First-principles data

Crystal; Symmetry; Functional; Computed band gap [eV]; expt.
gallium(III) arsenide (GaAs); P42/mnm, no. 136; HSE06; 1.31; GaAs (ZnS type, F-43m): band gap 1.35 eV (298 K)
VSb2I2; R-3m; HSE06; 1.71; -
Tl2V2O7; P21/c, no. 14; r2SCAN+U; 2.75; -
Ti2Nb2Re2HgBi; Pmma; r2SCAN; 0.00; -
BeAl2SnAs4; I-4, no. 82; r2SCAN+rVV10; 1.17; -
RbCu3Al4O8; R-3m, no. 166; HSE06; 2.79; -
Li2VF6; C2/m, no. 12; HSE06; 3.27; -
scandium tellurate (Sc2TeO6); P321, no. 150; HSE06; 4.98; -
Ni8OSe15; P1; HSEsol; 1.39; -
BaCaMg4N4; P-3m1, no. 164; DD-r2SCANH with spin-orbit coupling; 2.22; -
RbHf4Ta2N9; C2/m; r2SCAN; 2.83; -
KYZrO4; P-421m, no. 113; HSE06; 5.02; -
Hf2Tl2N; P-3m1, no. 164; r2SCAN+rVV10; 0.00; -
ZrGa2Al; I-4m2, no. 119; r2SCAN; 0.00; -
Ca23InPaW7O48; P1; r2SCANh; 3.99; -
Cr3Ti2WO16; P21/m; HSE06; 2.88; -